Task: estimate the a learned potential, on a structure that the potential relaxed and DFT didn't result for Zn4GaVSe8 (P-4).
Answer: volume by a learned potential, on a structure that it relaxed and DFT didn't 23.33 Å³ per atom, formation energy by a learned potential, on a structure that it relaxed and DFT didn't -0.681 eV per atom and energy above rivals by a learned potential, on a structure that it relaxed and DFT didn't 150 meV per atom

Task: estimate the a learned potential, on a structure that the potential relaxed and DFT didn't result for K3V2AsO8 (P1).
Answer: volume by a learned potential, on a structure that it relaxed and DFT didn't 16.09 Å³ per atom, formation energy by a learned potential, on a structure that it relaxed and DFT didn't -2.207 eV per atom and energy above rivals by a learned potential, on a structure that it relaxed and DFT didn't 45 meV per atom

Q: What does a learned potential, on a structure that the potential relaxed and DFT didn't give for Zr6Pd7Al16 (Fm-3m)?
A: The volume by a learned potential, on a structure that it relaxed and DFT didn't is 16.53 Å³ per atom, the formation energy by a learned potential, on a structure that it relaxed and DFT didn't is -0.669 eV per atom and the energy above rivals by a learned potential, on a structure that it relaxed and DFT didn't is 121 meV per atom.

Q: What does a learned potential, on a structure that the potential relaxed and DFT didn't give for Hf12Ga2Ge3 (I422)?
A: The volume by a learned potential, on a structure that it relaxed and DFT didn't is 20.12 Å³ per atom, the formation energy by a learned potential, on a structure that it relaxed and DFT didn't is -0.491 eV per atom and the energy above rivals by a learned potential, on a structure that it relaxed and DFT didn't is 63 meV per atom.

Task: estimate the a learned potential, on a structure that the potential relaxed and DFT didn't result for CsLiCu2Te4 (I-42m).
Answer: volume by a learned potential, on a structure that it relaxed and DFT didn't 32.66 Å³ per atom, formation energy by a learned potential, on a structure that it relaxed and DFT didn't -0.466 eV per atom and energy above rivals by a learned potential, on a structure that it relaxed and DFT didn't 104 meV per atom

Q: What does a learned potential, on a structure that the potential relaxed and DFT didn't give for LaSeCl (Pca2_1)?
A: The volume by a learned potential, on a structure that it relaxed and DFT didn't is 29.40 Å³ per atom, the formation energy by a learned potential, on a structure that it relaxed and DFT didn't is -2.473 eV per atom and the energy above rivals by a learned potential, on a structure that it relaxed and DFT didn't is 91 meV per atom.

Q: What does a learned potential, on a structure that the potential relaxed and DFT didn't give for BaTa4Te3 (Cmcm)?
A: The volume by a learned potential, on a structure that it relaxed and DFT didn't is 25.78 Å³ per atom, the formation energy by a learned potential, on a structure that it relaxed and DFT didn't is -0.695 eV per atom and the energy above rivals by a learned potential, on a structure that it relaxed and DFT didn't is 42 meV per atom.

Task: estimate the a learned potential, on a structure that the potential relaxed and DFT didn't result for TiAu3 (I4/mmm).
Answer: volume by a learned potential, on a structure that it relaxed and DFT didn't 16.47 Å³ per atom, formation energy by a learned potential, on a structure that it relaxed and DFT didn't -0.301 eV per atom and energy above rivals by a learned potential, on a structure that it relaxed and DFT didn't 55 meV per atom

Task: estimate the a learned potential, on a structure that the potential relaxed and DFT didn't result for Hf5Se4 (I4/m).
Answer: volume by a learned potential, on a structure that it relaxed and DFT didn't 20.82 Å³ per atom, formation energy by a learned potential, on a structure that it relaxed and DFT didn't -1.116 eV per atom and energy above rivals by a learned potential, on a structure that it relaxed and DFT didn't 172 meV per atom

Q: What does a learned potential, on a structure that the potential relaxed and DFT didn't give for Mn14FeMoN16 (I4/mmm)?
A: The volume by a learned potential, on a structure that it relaxed and DFT didn't is 9.22 Å³ per atom, the formation energy by a learned potential, on a structure that it relaxed and DFT didn't is -0.306 eV per atom and the energy above rivals by a learned potential, on a structure that it relaxed and DFT didn't is 47 meV per atom.

Q: What does a learned potential, on a structure that the potential relaxed and DFT didn't give for KScGe (P4/nmm)?
A: The volume by a learned potential, on a structure that it relaxed and DFT didn't is 29.67 Å³ per atom, the formation energy by a learned potential, on a structure that it relaxed and DFT didn't is -0.459 eV per atom and the energy above rivals by a learned potential, on a structure that it relaxed and DFT didn't is 106 meV per atom.

Task: estimate the a learned potential, on a structure that the potential relaxed and DFT didn't result for Co4Pd3Cd3Al6 (Pmmm).
Answer: volume by a learned potential, on a structure that it relaxed and DFT didn't 13.96 Å³ per atom, formation energy by a learned potential, on a structure that it relaxed and DFT didn't -0.523 eV per atom and energy above rivals by a learned potential, on a structure that it relaxed and DFT didn't 97 meV per atom

Task: estimate the a learned potential, on a structure that the potential relaxed and DFT didn't result for Hf4Ta11N24 (C2).
Answer: volume by a learned potential, on a structure that it relaxed and DFT didn't 12.13 Å³ per atom, formation energy by a learned potential, on a structure that it relaxed and DFT didn't -1.135 eV per atom and energy above rivals by a learned potential, on a structure that it relaxed and DFT didn't 96 meV per atom

Task: estimate the a learned potential, on a structure that the potential relaxed and DFT didn't result for Hf3Os4Sn (Im-3m).
Answer: volume by a learned potential, on a structure that it relaxed and DFT didn't 16.79 Å³ per atom, formation energy by a learned potential, on a structure that it relaxed and DFT didn't -0.524 eV per atom and energy above rivals by a learned potential, on a structure that it relaxed and DFT didn't 20 meV per atom

Q: What does a learned potential, on a structure that the potential relaxed and DFT didn't give for Ba6Pt5Te16 (C2/m)?
A: The volume by a learned potential, on a structure that it relaxed and DFT didn't is 32.68 Å³ per atom, the formation energy by a learned potential, on a structure that it relaxed and DFT didn't is -1.060 eV per atom and the energy above rivals by a learned potential, on a structure that it relaxed and DFT didn't is 102 meV per atom.

Task: estimate the a learned potential, on a structure that the potential relaxed and DFT didn't result for K3Mo3O11H (Pc).
Answer: volume by a learned potential, on a structure that it relaxed and DFT didn't 16.64 Å³ per atom, formation energy by a learned potential, on a structure that it relaxed and DFT didn't -2.025 eV per atom and energy above rivals by a learned potential, on a structure that it relaxed and DFT didn't 64 meV per atom

Task: estimate the a learned potential, on a structure that the potential relaxed and DFT didn't result for germanium diselenide (P-3m1).
Answer: volume by a learned potential, on a structure that it relaxed and DFT didn't 22.33 Å³ per atom, formation energy by a learned potential, on a structure that it relaxed and DFT didn't -0.193 eV per atom and energy above rivals by a learned potential, on a structure that it relaxed and DFT didn't 133 meV per atom
Experiment gives GeSe2 (phase not stated) a formation enthalpy of -93.2 kJ/mol (single crystal, 298.15 K, mean of two discrepant calorimetric methods, uncertainty 12 kJ/mol, fluorine combustion).

Task: estimate the a learned potential, on a structure that the potential relaxed and DFT didn't result for Nb3Ni6Al2 (Im-3m).
Answer: volume by a learned potential, on a structure that it relaxed and DFT didn't 13.00 Å³ per atom, formation energy by a learned potential, on a structure that it relaxed and DFT didn't -0.344 eV per atom and energy above rivals by a learned potential, on a structure that it relaxed and DFT didn't 47 meV per atom

Task: estimate the a learned potential, on a structure that the potential relaxed and DFT didn't result for Ba3PtAu2Al9 (P4/nmm).
Answer: volume by a learned potential, on a structure that it relaxed and DFT didn't 22.22 Å³ per atom, formation energy by a learned potential, on a structure that it relaxed and DFT didn't -0.529 eV per atom and energy above rivals by a learned potential, on a structure that it relaxed and DFT didn't 32 meV per atom

Q: What does a learned potential, on a structure that the potential relaxed and DFT didn't give for Zr3Ge2Nb6S6 (P-62m)?
A: The volume by a learned potential, on a structure that it relaxed and DFT didn't is 18.81 Å³ per atom, the formation energy by a learned potential, on a structure that it relaxed and DFT didn't is -1.068 eV per atom and the energy above rivals by a learned potential, on a structure that it relaxed and DFT didn't is 174 meV per atom.

Q: What does a learned potential, on a structure that the potential relaxed and DFT didn't give for Y7Sc4GaN12 (Cm)?
A: The volume by a learned potential, on a structure that it relaxed and DFT didn't is 13.14 Å³ per atom, the formation energy by a learned potential, on a structure that it relaxed and DFT didn't is -1.762 eV per atom and the energy above rivals by a learned potential, on a structure that it relaxed and DFT didn't is 131 meV per atom.

Task: estimate the a learned potential, on a structure that the potential relaxed and DFT didn't result for HfTaPt2Ga2 (P-4m2).
Answer: volume by a learned potential, on a structure that it relaxed and DFT didn't 18.62 Å³ per atom, formation energy by a learned potential, on a structure that it relaxed and DFT didn't -0.731 eV per atom and energy above rivals by a learned potential, on a structure that it relaxed and DFT didn't 93 meV per atom

Q: What does a learned potential, on a structure that the potential relaxed and DFT didn't give for MgSi4O9 (P-1)?
A: The volume by a learned potential, on a structure that it relaxed and DFT didn't is 14.63 Å³ per atom, the formation energy by a learned potential, on a structure that it relaxed and DFT didn't is -3.159 eV per atom and the energy above rivals by a learned potential, on a structure that it relaxed and DFT didn't is 44 meV per atom.

Q: What does a learned potential, on a structure that the potential relaxed and DFT didn't give for Ba6TaIn3P8 (P1)?
A: The volume by a learned potential, on a structure that it relaxed and DFT didn't is 29.02 Å³ per atom, the formation energy by a learned potential, on a structure that it relaxed and DFT didn't is -0.935 eV per atom and the energy above rivals by a learned potential, on a structure that it relaxed and DFT didn't is 100 meV per atom.

Q: What does a learned potential, on a structure that the potential relaxed and DFT didn't give for Ba3Ca2Sc4NbO13 (P4/mmm)?
A: The volume by a learned potential, on a structure that it relaxed and DFT didn't is 13.88 Å³ per atom, the formation energy by a learned potential, on a structure that it relaxed and DFT didn't is -3.457 eV per atom and the energy above rivals by a learned potential, on a structure that it relaxed and DFT didn't is 93 meV per atom.

Q: What does a learned potential, on a structure that the potential relaxed and DFT didn't give for Nb8Co7Ge8 (F-43m)?
A: The volume by a learned potential, on a structure that it relaxed and DFT didn't is 15.45 Å³ per atom, the formation energy by a learned potential, on a structure that it relaxed and DFT didn't is -0.423 eV per atom and the energy above rivals by a learned potential, on a structure that it relaxed and DFT didn't is 83 meV per atom.

Task: estimate the a learned potential, on a structure that the potential relaxed and DFT didn't result for KPt3Ga4 (P4/mmm).
Answer: volume by a learned potential, on a structure that it relaxed and DFT didn't 18.85 Å³ per atom, formation energy by a learned potential, on a structure that it relaxed and DFT didn't -0.464 eV per atom and energy above rivals by a learned potential, on a structure that it relaxed and DFT didn't 122 meV per atom

Q: What does a learned potential, on a structure that the potential relaxed and DFT didn't give for AuSbTe (Pnma)?
A: The volume by a learned potential, on a structure that it relaxed and DFT didn't is 26.66 Å³ per atom, the formation energy by a learned potential, on a structure that it relaxed and DFT didn't is -0.036 eV per atom and the energy above rivals by a learned potential, on a structure that it relaxed and DFT didn't is 53 meV per atom.

Task: estimate the a learned potential, on a structure that the potential relaxed and DFT didn't result for K2Na4Sr6O9 (P-3m1).
Answer: volume by a learned potential, on a structure that it relaxed and DFT didn't 16.75 Å³ per atom, formation energy by a learned potential, on a structure that it relaxed and DFT didn't -2.237 eV per atom and energy above rivals by a learned potential, on a structure that it relaxed and DFT didn't 100 meV per atom

Task: estimate the a learned potential, on a structure that the potential relaxed and DFT didn't result for Ca10LaPd10F63 (P3).
Answer: volume by a learned potential, on a structure that it relaxed and DFT didn't 14.06 Å³ per atom, formation energy by a learned potential, on a structure that it relaxed and DFT didn't -2.472 eV per atom and energy above rivals by a learned potential, on a structure that it relaxed and DFT didn't 23 meV per atom

Q: What does a learned potential, on a structure that the potential relaxed and DFT didn't give for CaMgHg2Te4 (I-42m)?
A: The volume by a learned potential, on a structure that it relaxed and DFT didn't is 35.75 Å³ per atom, the formation energy by a learned potential, on a structure that it relaxed and DFT didn't is -0.723 eV per atom and the energy above rivals by a learned potential, on a structure that it relaxed and DFT didn't is 119 meV per atom.

Q: What does a learned potential, on a structure that the potential relaxed and DFT didn't give for Ti8Ge3N6 (P-6m2)?
A: The volume by a learned potential, on a structure that it relaxed and DFT didn't is 11.43 Å³ per atom, the formation energy by a learned potential, on a structure that it relaxed and DFT didn't is -1.395 eV per atom and the energy above rivals by a learned potential, on a structure that it relaxed and DFT didn't is 26 meV per atom.